Simulation summary

r²SCAN+rVV10 run on amorphous B58N29C8H5 at 2.771 g/cm³ (remark: a learned potential made the glass) finished: harmonic heat capacity (500 K) = 1.45 J/(g K), harmonic heat capacity (600 K) = 1.62 J/(g K)
r²SCAN+rVV10 run on non-crystalline Ti0.73Al0.27O1.87 (remark: a learned potential made the glass) finished: harmonic heat capacity (500 K) = 0.858 J/(g K), harmonic heat capacity (600 K) = 0.895 J/(g K)
r²SCAN+rVV10 run on non-crystalline Si0.95P0.05O2.02 (remark: a learned potential made the glass) finished: harmonic heat capacity (100 K) = 0.258 J/(g K), harmonic heat capacity (150 K) = 0.407 J/(g K), harmonic heat capacity (200 K) = 0.533 J/(g K), harmonic heat capacity (250 K) = 0.640 J/(g K), harmonic heat capacity (300 K) = 0.731 J/(g K), harmonic heat capacity (400 K) = 0.872 J/(g K)
r²SCAN run on non-crystalline Fe0.29Co0.28B0.26P0.17 (remark: a learned potential made the glass) finished: harmonic heat capacity (500 K) = 0.564 J/(g K), harmonic heat capacity (600 K) = 0.577 J/(g K)
r²SCAN+rVV10 run on non-crystalline La0.72Al0.28Ox (remark: a learned potential made the glass) finished: harmonic heat capacity (500 K) = 0.432 J/(g K), harmonic heat capacity (600 K) = 0.443 J/(g K)
r²SCAN+rVV10 run on amorphous Zn64Sn29Ga7 oxide (remark: a learned potential made the glass) finished: harmonic heat capacity (100 K) = 0.203 J/(g K), harmonic heat capacity (150 K) = 0.292 J/(g K), harmonic heat capacity (200 K) = 0.359 J/(g K), harmonic heat capacity (250 K) = 0.409 J/(g K), harmonic heat capacity (300 K) = 0.444 J/(g K), harmonic heat capacity (400 K) = 0.489 J/(g K)
r²SCAN+rVV10 run on non-crystalline Si0.5Al0.21La0.17Sr0.12O1.69 (remark: a learned potential made the glass) finished: harmonic heat capacity (100 K) = 0.225 J/(g K), harmonic heat capacity (150 K) = 0.334 J/(g K), harmonic heat capacity (200 K) = 0.422 J/(g K), harmonic heat capacity (250 K) = 0.494 J/(g K), harmonic heat capacity (300 K) = 0.551 J/(g K), harmonic heat capacity (400 K) = 0.635 J/(g K)
r²SCAN+rVV10 run on amorphous C56H44 at 2.308 g/cm³ (remark: a learned potential made the glass; the glass is under strong stress) finished: harmonic heat capacity (500 K) = 1.61 J/(g K), harmonic heat capacity (600 K) = 1.89 J/(g K)
r²SCAN+rVV10 run on non-crystalline Sn0.49Zn0.26Al0.18In0.07O1.62 (remark: a learned potential made the glass) finished: harmonic heat capacity (500 K) = 0.508 J/(g K), harmonic heat capacity (600 K) = 0.526 J/(g K)
r²SCAN+rVV10 run on non-crystalline Se0.4Sb0.35Ge0.25 (remark: a learned potential made the glass) finished: harmonic heat capacity (500 K) = 0.266 J/(g K), harmonic heat capacity (600 K) = 0.267 J/(g K)
r²SCAN run on a-Ni0.59P0.18Fe0.17Co0.06 (remark: a learned potential made the glass) finished: harmonic heat capacity (100 K) = 0.247 J/(g K), harmonic heat capacity (150 K) = 0.335 J/(g K), harmonic heat capacity (200 K) = 0.382 J/(g K), harmonic heat capacity (250 K) = 0.409 J/(g K), harmonic heat capacity (300 K) = 0.426 J/(g K), harmonic heat capacity (400 K) = 0.443 J/(g K)
r²SCAN+rVV10 run on non-crystalline Si0.63Ge0.27Na0.1O1.85 (remark: a learned potential made the glass) finished: harmonic heat capacity (500 K) = 0.833 J/(g K), harmonic heat capacity (600 K) = 0.881 J/(g K)
r²SCAN+rVV10 run on non-crystalline Al0.5Y0.5Ox (remark: a learned potential made the glass) finished: harmonic heat capacity (500 K) = 0.665 J/(g K), harmonic heat capacity (600 K) = 0.691 J/(g K)
r²SCAN+rVV10 run on non-crystalline hafnium lanthanum oxynitride (Hf0.93La0.07O1.087N0.585) (remark: a learned potential made the glass) finished: harmonic heat capacity (100 K) = 0.112 J/(g K), harmonic heat capacity (150 K) = 0.162 J/(g K), harmonic heat capacity (200 K) = 0.201 J/(g K), harmonic heat capacity (250 K) = 0.231 J/(g K), harmonic heat capacity (300 K) = 0.253 J/(g K), harmonic heat capacity (400 K) = 0.281 J/(g K)
r²SCAN+rVV10 run on amorphous Ge12Se88 (remark: a learned potential made the glass) finished: harmonic heat capacity (500 K) = 0.313 J/(g K), harmonic heat capacity (600 K) = 0.315 J/(g K)
r²SCAN+rVV10 run on non-crystalline boron-nitrogen-hydrogen (61 at.% B, 16 at.% N and 23 at.% H, 2.078 g/cc) (remark: a learned potential made the glass) finished: harmonic heat capacity (500 K) = 1.74 J/(g K), harmonic heat capacity (600 K) = 1.93 J/(g K)